First-principles data

crystal; space group; case; functional; remark; result
ordered W0.5Mo0.5Se2; -; two-dimensional (2D) nanosheet, isotropic in-plane strain of +1%; DFT (PBE); -; computed minimum direct band gap 1.492 eV
Pb2HfRuO6; Fm-3m, No. 225; -; DFT (r2SCAN); -; "density of states within about 0.2 eV of the Fermi energy 0.270 states/eV per atom; spin polarisation of the electronic states near the Fermi level -100 %; maximum spin magnetic moment on a single atom 1.426 μB"
CoNi2GeAl2; P4mm; -1.2% uniaxial strain along [110]; PET-OMat-S (machine-learned potential); -; "total energy per atom referenced to zero strain 0.831 meV per atom; uniaxial stress σ (positive in tension) -1.792 GPa"
NaSrVO4; Pnma, No. 62; -; PBE+U; -; ΔEf -2.75 eV/atom
TlBi2; P6/mmm, No. 191; -; revPBE; -; average volume per atom 33.4 Å^3/atom
rock-salt ScN; Fm-3m; +0.8% biaxial strain in the (001) plane; SCAN; -; "total energy per atom referenced to zero strain 0.935 meV per atom; ⟨σ∥⟩ (tension positive) 3.130 GPa"
ordered CdAl1.5Ga0.5S4; C2, No. 5; -; DFT (PBEsol); -; average volume per atom 22.1 Å^3/atom
ScAs; F-43m; -; DFT (r2SCAN); -; computed minimum direct band gap 1.890 eV
BaPbSn2O6; P4/mmm; -2% uniaxial strain along [110]; DFT (PBE); -; mean transverse normal strain 0.517 %
W4Se7Te; Cm; +1.6% uniaxial strain along [010], other dimensions held; PBE+D3(BJ); doubtful; electron effective mass m* 0.50 m0
Sc3AlO6; Cm, No. 8; -; MACE-MPA-0+D3(BJ) (machine-learned potential); without LO-TO splitting; maximum zone-center phonon frequency (no LO-TO splitting) 712 cm-1
Zr7Nb2; P-6m2, No. 187; with the lattice vectors of Ti7Nb2; DFT (PBE); -; "mean nearest-neighbour (NN) spacing 2.712 Å; average first-shell bond length around the Zr site 2.940 Å"